Computed values

Q: What does HSE06 (relaxed in HSE06) give for O at an interstitial site in amorphous In-Ga-Zn oxide (In:Ga:Zn = 1:3:6 at. ratio) (at a site where it rests at charge 0 as a peroxide ion, with O bonded to Zn at 1.97 Å, In at 2.19 Å, and O bonded to Ga at 1.86 Å, Zn at 2.13 Å, Zn at 2.23 Å) (remark: a learned potential made the glass; not checked against measurements, and a related check on crystals missed; one site in one model; a lower form of another sort isn't counted)?
A: The transition level below conduction band (0/-1) is 0.77 eV, the transition level below conduction band (-1/-2) is 1.76 eV, the transition level above valence band (0/-1) is 1.95 eV and the transition level above valence band (-1/-2) is 0.96 eV.